rhombohedral Ta5Ni8 (10-11) in R-3m, no. 166, 8.1 Å thick by GGA-PBEsol => workfunction 4.60 eV
CoNi2 in P-3m1, (0001) surface, 12.0 Å film by WC => E_surf 2.46 J/m²
tetragonal TiAgCuAl (110) in P4mm, no. 99, 6.0 Å thick by DFT-LDA => electronic DOS in a window of about ±0.2 eV centered on the Fermi energy 0.925 states/eV per atom
La3Sb2S in P-3m1, neutral Sb interstitial, 24-atom cell, from the pure elements by SCAN (remark: doubtful: it includes the strain energy of another functional's geometry) => defect formation energy 1.86 eV
platinum by optB86b-vdW => electronic DOS in a window of about ±0.4 eV centered on the Fermi energy 1.540 states/eV per atom
tetragonal NiTeO in P4/nmm, no. 129, Pd replacing Ni (PdNi), 1 out of 8 by GGA-PBEsol => substitutional energy 0.61 eV
monoclinic Mn6Al2GaB6 in C2/m, no. 12 by SevenNet-l3i5 (machine-learned potential) => VRH shear modulus G 95.63 GPa, Young's modulus E in the Hill approximation 252.7 GPa, highest Γ-point phonon frequency of the simulation cell 820.7 cm^-1, mixing enthalpy with respect to Cmmm Mn2AlB2 and Cmmm Mn2GaB2 0.983 meV atom⁻¹, Poisson's ratio (Voigt–Reuss–Hill average) 0.321, polycrystalline P-wave velocity 7.614 km/s
CaRhCu4 in F-43m by optPBE-vdW => electronic DOS in a window of about ±0.4 eV centered on the Fermi energy 0.431 states/eV per atom
GaAl2As3 in Cmc21, (110) surface, 12.0 Å film by HSEsol => IP 5.77 eV
orthorhombic V4Ru8GaSi3 in Pmmm, no. 47 by HLE17 => magnetic moment 0.27 Bohr magnetons per atom
orthorhombic AuAg14Zn in Amm2, no. 38 by GGA-PBEsol => electronic DOS in a window of about ±0.4 eV centered on the Fermi energy 0.254 states/eV per atom
rhombohedral Mg4NiAu2 (10-10) in R-3m, no. 166, 3.9 Å thick by r2SCAN+rVV10 => workfunction 3.57 eV